| compound | symmetry | system | method | remark | result |
|---|---|---|---|---|---|
| isolated Mo adatom on Al(110) | - | - | r²SCAN+rVV10 | the adatom is metastable, as it's lower once it enters or rearranges the surface | shortest distance to an Al atom at the most stable adsorption site 2.47 Å; height above the topmost atom of the clean surface at the most stable adsorption site 0.82 Å; Bader charge at the most stable site -2.61 e; absolute value of the Hirshfeld-projected spin moment on the adatom, most stable site 0.74 Bohr magnetons |
| reaction HfCl4* + Si* → HfCl3* + SiCl* on Si-terminated HfSi(210) (axes b < c < a) | - | - | harmonic transition-state theory on RPBE//rev-vdW-DF2 | the barrier may be too low, as DFT didn't follow the whole path | log10 of the forward rate constant in s⁻¹ at 200 °C, per site at unit coverages -3.7; log10 of the forward rate constant in s⁻¹ at 300 °C, per site at unit coverages -0.9; log10 of the forward rate constant in s⁻¹ at 400 °C, per site at unit coverages 1.1; log10 k$_b$ (s⁻¹ per site, unit coverages) at 300 °C 1.6 |
| gas-phase protolysis Rh(cod)Cp + HCOOH → Rh(HCOO)(cod) + CpH | - | cod: 1,5-cyclooctadiene | ωB97X-D3(BJ) | - | Rh–C bond distance (reacting bond, first reactant) 2.22 Å; Mayer bond order (MBO) of the reactive Rh–C bond in the first reactant 1.81; Rh partial charge in the first reactant (Hirshfeld scheme) 0.35 e; second reactant's reacting H–O bond length 0.97 Å; MBO of the reacting H–O bond in reactant 2 0.95 |
| normal Zn-O bond near the interface of a-Al$_2$O$_3$ on a-InGaZn$_4$O$_7$ | - | 0.2 Å into the amorphous Al2O3 from interface 1, total charge 0, reaction: among the atoms of Zn-O + HF, a step that breaks Zn-O, O-H, O-Al, Al-O, Al-O, Al-O, Al-O and F-H and forms Ga-O, O-Al, O-Al, O-Al, Al-O, Al-F, Al-O, Al-O, Al-O, Al-F, Al-O and O-H | HISS | one path at one site in one model; a more direct path may be much lower; an end point may not be fully relaxed; may include a change elsewhere in the stack; more than one step, with one saddle converged; not checked against measurements | transition-state energy, E$_{TS}$, with the bare neutral site and HF in the gas phase as the energy zero 0.65 eV |
| quartz (silica) | P3$_2$21 | nearest-neighbor B$_{\mathrm{Si}}$–Al$_{\mathrm{Si}}$ pair, charge -1, spin 1/2, about C1 symmetry, nucleus: Al with 4 O at 1.70 to 1.84 Å, part of the defect, 1.84 Å from the atom with the most spin | r²SCAN on HSE06 geometries | HSE06, which gave the structure, may spread the hole too far | e²qQ/h of ²⁷Al 8.50 MHz; Voronoi spin population of the atom -0.005 electrons |
| tetragonal titanium trialuminide | I4/mmm | random vacancies on the Ti sublattice, D0₂₂-type, defect concentration 12% on the titanium sublattice, 3.1 per 100 sites overall | PBEsol | - | electronic density of states at the Fermi energy, N(E$_F$) 0.43 states/(eV atom) |
| 4H-silicon carbide | - | nearest-neighbor P$_{\mathrm{Si}}$–B$_{\mathrm{C}}$ pair, most stable geometry for each charge state | DD-r²SCAN | not checked against measurements | V$_{rel}$ (q = 0) 2.4 Å³; biaxial strain coefficient of the formation energy, (001) plane, tensile strain positive, charge state q = 0 -62 meV/%; dE_f/dε (uniaxial stress ∥ [100], tensile ε > 0, q = 0) -25 meV/% |
| AgSbTe2 | P4/mmm | r2SCAN structure | HSE06 | without dispersion, so weakly bound layers or chains may lie too far apart; the lattice has imaginary phonons at 295 K in one or more functionals | ρ₀λ product along a (constant mean free path approximation) 23.3 ×10⁻¹⁶ Ω m²; ρ₀λ product along c (constant mean free path approximation) 34.0 ×10⁻¹⁶ Ω m²; ρ×λ figure of merit (constant mean free path, from the isotropic average of the conductivity tensor) 26.0 ×10⁻¹⁶ Ω m² |
| Ir(C$_2$H$_4$)$_2$ on the Si-terminated IrSi(011) surface (axes b < a < c) | - | - | rev-vdW-DF2 | - | shortest adsorbate-to-substrate Ir–Si bond distance 2.35 Å; shortest Ir-Ir bond length at the adsorbate/surface interface 2.75 Å; largest Ir-C bond length inside the adsorbate 2.19 Å; d_C–C of the adsorbed species 1.42 Å |
| amorphous InGaZnO$_4$ cooled from the melt at 270 K/ps | - | Ga atom (bonded to 4 O; 3.06 Å from the defect) at an O vacancy (charge +2; the missing O was bonded to 1 Ga and 2 Zn; nearest metals Ga at 2.0 Å, Ga at 3.0 Å, Zn at 3.0 Å, Zn at 3.0 Å and Ga at 3.1 Å) | HSE06 on r²SCAN geometries | such values missed their lab check; a learned potential made the glass; includes a lasting rearrangement of the glass | ⁷¹Ga QCC (C_Q) 26.5 MHz |
| an extra C atom in amorphous TiSi | - | mean over cells, no tunneling | r²SCAN + harmonic transition-state theory | not checked against measurements; for H in metallic glasses such barriers are mostly above the measured ones; a learned potential made the glass; may be off by several orders of magnitude | log10 diffusivity (m²/s, 25 °C) -44.9; log10 diffusivity (m²/s, 100 °C) -37.2; log10 diffusivity (m²/s, 400 °C) -23.5 |
| Si(111), with one H on each top Si atom | - | etch step (*Si)SiH2F + HCl(g) → *SiH + SiH2ClF(g) (HCl breaking the last Si-Si back bond), 1.15 nm² cell | r²SCAN+rVV10 | not checked against measurements | E$_{ads}$ of the reactant prior to reaction (more negative = stronger binding) -0.21 eV; energy of reaction between the separated reactants and the separated products -0.83 eV; reaction energy from the separated reactants to the adsorbed products, before desorption -1.00 eV; desorption energy of the product molecule 0.17 eV |